PBEsol+SOC gives IrRu3 (Cmmm) a density of states within about 0.2 eV of the Fermi level of 0.944 states/eV per atom and a mean Fermi velocity of 6.285 10⁵ m/s.
PBEsol predicts that CaPt$_3$Ga$_4$ (P4/mmm, no. 123) (on the lattice of SrPt3Ga4) has a density of states within about 0.2 eV of the Fermi level of 0.432 states/eV per atom.
LDA predicts that TiLaP₂ (#166) has a density of states within about 0.2 eV of the Fermi level of 0.581 states/eV per atom and a mean Fermi velocity of 3.929 10⁵ m/s.
HISS predicts that TiGaSi (Cmcm, no. 63) has a density of states within about 0.2 eV of the Fermi level of 0.303 states/eV per atom, a shear modulus (Hill average) of 104.7 GPa, a Young's modulus (Hill average) of 251.0 GPa, a Poisson's ratio (Hill average) of 0.199, a longitudinal speed of sound in a polycrystal of 7.106 km/s and a transverse speed of sound in a polycrystal of 4.354 km/s.
AM05 predicts that η-AuSn$_4$ (Ccce, no. 68) has a density of states within about 0.2 eV of the Fermi level of 0.447 states/eV per atom.
r²SCAN gives IrNiSb (P4/nmm, no. 129) a density of states within about 0.2 eV of the Fermi level of 0.148 states/eV per atom, a Drude plasma energy (mean over directions) of 3.193 eV, a Drude plasma energy (in the basal plane) of 3.369 eV, a Drude plasma energy (along c) of 2.809 eV, a resistivity times mean free path, ρλ (mean over directions) of 34.13 10⁻¹⁶ Ω m² and a resistivity times mean free path, ρλ (in the basal plane) of 31.09 10⁻¹⁶ Ω m².
HSE06 gives SrPd2In (R-3m) a density of states within about 0.2 eV of the Fermi level of 0.399 states/eV per atom and a mean Fermi velocity of 7.886 10⁵ m/s.
HSE06 predicts that LuB2C2 (I4/mcm) has a density of states within about 0.2 eV of the Fermi level of 0.132 states/eV per atom.
vdW-DF3-opt1 predicts that Mg$_5$Li (P-62m, no. 189) has a density of states within about 0.2 eV of the Fermi level of 0.346 states/eV per atom.
PBEsol+SOC predicts that TiCoGe (P-62m, no. 189) (remark: doubtful: the average over energy may be far from the value at the Fermi level itself, and can even change the other way) has a density of states within about 0.2 eV of the Fermi level of 0.823 states/eV per atom.
SG4 predicts that V$_3$Mo$_5$ (P4/mmm, no. 123) (-0.5% biaxial strain in the (001) plane) has a density of states within about 0.2 eV of the Fermi level of 0.563 states/eV per atom, an energy relative to the unstrained cell of 1.089 meV/atom and a mean in-plane stress, positive in tension of -2.467 GPa.
PBEsol gives TiV2TaSi4 (Pmm2) a density of states within about 0.2 eV of the Fermi level of 0.509 states/eV per atom.
HSEsol+SOC gives Co$_2$AlGe$_2$ (P-3m1, no. 164) (+2% biaxial strain in the (0001) plane, other dimensions held) a density of states within about 0.2 eV of the Fermi level of 0.260 states/eV per atom, an energy relative to the unstrained cell of 9.903 meV/atom and a mean in-plane stress, positive in tension of 5.785 GPa.
optB88-vdW predicts that B2 PdAl has a density of states within about 0.2 eV of the Fermi level of 0.321 states/eV per atom and a mean Fermi velocity of 9.934 10⁵ m/s.
r²SCAN gives Zr4AgCu (Cmmm) a density of states within about 0.2 eV of the Fermi level of 0.598 states/eV per atom, a Drude plasma energy (mean over directions) of 3.718 eV and a resistivity times mean free path, ρλ (mean over directions) of 17.07 10⁻¹⁶ Ω m².
HSE06 gives Cd$_2$MgSe$_2$Te (Immm, no. 71) a density of states within about 0.2 eV of the Fermi level of 0.036 states/eV per atom.